Calculated properties

Ir$_2$LaB$_2$C in #139, r2SCAN structure by PBEsol + Boltzmann transport with a constant mean free path (remark: the same calculation in r2SCAN missed its lab check) → ordinary weak-field Hall coefficient at 295 K (negative if electron-like) (field along a) 3.78 ×10⁻¹⁰ m³/C, ordinary weak-field Hall coefficient at 295 K (negative if electron-like) (field along c) 1.98 ×10⁻¹⁰ m³/C, ordinary weak-field Hall coefficient at 295 K (negative if electron-like) (averaged over directions) 3.18 ×10⁻¹⁰ m³/C
LaPdSn in P-62m, r2SCAN structure by LAK + Boltzmann transport with a constant relaxation time (remark: the same calculation in r2SCAN missed its lab check on Hall coefficients for a constant mean free path; so anisotropic that a polycrystal's value can lie far from the mean) → ordinary weak-field Hall coefficient at 295 K (negative if electron-like) (field along a) 7.55 ×10⁻¹⁰ m³/C, ordinary weak-field Hall coefficient at 295 K (negative if electron-like) (field along c) -26.2 ×10⁻¹⁰ m³/C, ordinary weak-field Hall coefficient at 295 K (negative if electron-like) (averaged over directions) -3.71 ×10⁻¹⁰ m³/C
post-perovskite IrNaO$_3$, r2SCAN structure, axes a < c < b by PBEsol + Boltzmann transport with a constant relaxation time (remark: the same calculation in r2SCAN missed its lab check on Hall coefficients for a constant mean free path; so anisotropic that a polycrystal's value can lie far from the mean; numerically unsure, as it hardly conducts in one direction) → ordinary weak-field Hall coefficient at 295 K (negative if electron-like) (field along a) -4.11 ×10⁻¹⁰ m³/C, ordinary weak-field Hall coefficient at 295 K (negative if electron-like) (field along b) -1.24 ×10⁻¹⁰ m³/C, ordinary weak-field Hall coefficient at 295 K (negative if electron-like) (field along c) -0.106 ×10⁻¹⁰ m³/C, ordinary weak-field Hall coefficient at 295 K (negative if electron-like) (averaged over directions) -1.82 ×10⁻¹⁰ m³/C
AlPd$_2$ in #62, r2SCAN structure, axes b < a < c by HSE06 + Boltzmann transport with a constant mean free path (remark: the same calculation in r2SCAN missed its lab check; the mean Hall coefficient's sign depends on the scattering that is assumed) → ordinary weak-field Hall coefficient at 295 K (negative if electron-like) (field along a) 0.730 ×10⁻¹⁰ m³/C, ordinary weak-field Hall coefficient at 295 K (negative if electron-like) (field along b) -2.01 ×10⁻¹⁰ m³/C, ordinary weak-field Hall coefficient at 295 K (negative if electron-like) (field along c) -0.667 ×10⁻¹⁰ m³/C, ordinary weak-field Hall coefficient at 295 K (negative if electron-like) (averaged over directions) -0.648 ×10⁻¹⁰ m³/C
PtCaSi in #14, r2SCAN structure, axes b < a < c by r2SCAN + Boltzmann transport with a constant relaxation time (remark: this method missed its lab check on Hall coefficients for a constant mean free path; a component's sign depends on the scattering that is assumed) → ordinary weak-field Hall coefficient at 295 K (negative if electron-like) (averaged over directions) 7.27 ×10⁻¹⁰ m³/C
BaAu2Sb2 in P21/m, r2SCAN structure, axes b < a < c by HSE06 + Boltzmann transport with a constant relaxation time (remark: the same calculation in r2SCAN missed its lab check on Hall coefficients for a constant mean free path; without dispersion, so weakly bound layers or chains may lie too far apart; so anisotropic that a polycrystal's value can lie far from the mean) → ordinary weak-field Hall coefficient at 295 K (negative if electron-like) (averaged over directions) 5.28 ×10⁻¹⁰ m³/C
GaNi$_2$Mg$_3$ in #227, r2SCAN structure by PBEsol + Boltzmann transport with a constant mean free path (remark: the same calculation in r2SCAN missed its lab check) → ordinary weak-field Hall coefficient at 295 K (negative if electron-like) -1.08 ×10⁻¹⁰ m³/C
Sn$_6$Au$_4$K in #70, r2SCAN structure, axes a < b < c by r2SCAN + spin-orbit coupling + Boltzmann transport with a constant mean free path (remark: the same calculation in r2SCAN missed its lab check; so anisotropic that a polycrystal's value can lie far from the mean) → ordinary weak-field Hall coefficient at 295 K (negative if electron-like) (field along a) 12.7 ×10⁻¹⁰ m³/C, ordinary weak-field Hall coefficient at 295 K (negative if electron-like) (field along b) 8.84 ×10⁻¹⁰ m³/C, ordinary weak-field Hall coefficient at 295 K (negative if electron-like) (field along c) 4.90 ×10⁻¹⁰ m³/C, ordinary weak-field Hall coefficient at 295 K (negative if electron-like) (averaged over directions) 8.81 ×10⁻¹⁰ m³/C
InCuPt$_2$ in #123, r2SCAN structure by r2SCAN + spin-orbit coupling + Boltzmann transport with a constant relaxation time (remark: the same calculation in r2SCAN missed its lab check on Hall coefficients for a constant mean free path) → ordinary weak-field Hall coefficient at 295 K (negative if electron-like) (field along a) 2.79 ×10⁻¹⁰ m³/C, ordinary weak-field Hall coefficient at 295 K (negative if electron-like) (field along c) 7.52 ×10⁻¹⁰ m³/C, ordinary weak-field Hall coefficient at 295 K (negative if electron-like) (averaged over directions) 4.37 ×10⁻¹⁰ m³/C
η-Sn$_4$Au in #68, r2SCAN structure, axes c < a < b by r2SCAN + Boltzmann transport with a constant mean free path (remark: this method missed its lab check; the bands' parts of the mean Hall coefficient nearly cancel, so unequal scattering could change even its sign) → ordinary weak-field Hall coefficient at 295 K (negative if electron-like) (field along a) 0.824 ×10⁻¹⁰ m³/C, ordinary weak-field Hall coefficient at 295 K (negative if electron-like) (field along b) -0.619 ×10⁻¹⁰ m³/C, ordinary weak-field Hall coefficient at 295 K (negative if electron-like) (field along c) -1.16 ×10⁻¹⁰ m³/C, ordinary weak-field Hall coefficient at 295 K (negative if electron-like) (averaged over directions) -0.318 ×10⁻¹⁰ m³/C
Ru$_3$LuB$_2$ in #191, r2SCAN structure by r2SCAN + Boltzmann transport with a constant mean free path (remark: this method missed its lab check; the bands' parts of the mean Hall coefficient nearly cancel, so unequal scattering could change even its sign) → ordinary weak-field Hall coefficient at 295 K (negative if electron-like) (field along a) 0.228 ×10⁻¹⁰ m³/C, ordinary weak-field Hall coefficient at 295 K (negative if electron-like) (field along c) 1.49 ×10⁻¹⁰ m³/C, ordinary weak-field Hall coefficient at 295 K (negative if electron-like) (averaged over directions) 0.647 ×10⁻¹⁰ m³/C
LuB4 in P4/mbm, r2SCAN structure by LAK + Boltzmann transport with a constant relaxation time (remark: the same calculation in r2SCAN missed its lab check on Hall coefficients for a constant mean free path; so anisotropic that a polycrystal's value can lie far from the mean) → ordinary weak-field Hall coefficient at 295 K (negative if electron-like) (field along a) -3.37 ×10⁻¹⁰ m³/C, ordinary weak-field Hall coefficient at 295 K (negative if electron-like) (field along c) -13.0 ×10⁻¹⁰ m³/C, ordinary weak-field Hall coefficient at 295 K (negative if electron-like) (averaged over directions) -6.57 ×10⁻¹⁰ m³/C
ZrNiAl in P-62m, r2SCAN structure by HSE06 + Boltzmann transport with a constant relaxation time (remark: the same calculation in r2SCAN missed its lab check on Hall coefficients for a constant mean free path; so anisotropic that a polycrystal's value can lie far from the mean) → ordinary weak-field Hall coefficient at 295 K (negative if electron-like) (field along a) -2.37 ×10⁻¹⁰ m³/C, ordinary weak-field Hall coefficient at 295 K (negative if electron-like) (field along c) 46.8 ×10⁻¹⁰ m³/C, ordinary weak-field Hall coefficient at 295 K (negative if electron-like) (averaged over directions) 14.0 ×10⁻¹⁰ m³/C
Ni$_7$Zr$_2$ in #12, r2SCAN structure, axes a < c < b by PBEsol + Boltzmann transport with a constant mean free path (remark: the same calculation in r2SCAN missed its lab check) → ordinary weak-field Hall coefficient at 295 K (negative if electron-like) (averaged over directions) 1.11 ×10⁻¹⁰ m³/C
Mo2C in Pbcn, r2SCAN structure, axes a < c < b by PBEsol + Boltzmann transport with a constant relaxation time (remark: the same calculation in r2SCAN missed its lab check on Hall coefficients for a constant mean free path) → ordinary weak-field Hall coefficient at 295 K (negative if electron-like) (field along a) -3.40 ×10⁻¹⁰ m³/C, ordinary weak-field Hall coefficient at 295 K (negative if electron-like) (field along b) -0.004 ×10⁻¹⁰ m³/C, ordinary weak-field Hall coefficient at 295 K (negative if electron-like) (field along c) -2.67 ×10⁻¹⁰ m³/C, ordinary weak-field Hall coefficient at 295 K (negative if electron-like) (averaged over directions) -2.02 ×10⁻¹⁰ m³/C
Ni$_4$La$_3$Si$_4$ in #71, r2SCAN structure, axes a < b < c by HSE06 + Boltzmann transport with a constant mean free path (remark: the same calculation in r2SCAN missed its lab check; a component's sign depends on the scattering that is assumed) → ordinary weak-field Hall coefficient at 295 K (negative if electron-like) (field along a) 2.05 ×10⁻¹⁰ m³/C, ordinary weak-field Hall coefficient at 295 K (negative if electron-like) (field along b) 4.30 ×10⁻¹⁰ m³/C, ordinary weak-field Hall coefficient at 295 K (negative if electron-like) (field along c) 0.790 ×10⁻¹⁰ m³/C, ordinary weak-field Hall coefficient at 295 K (negative if electron-like) (averaged over directions) 2.38 ×10⁻¹⁰ m³/C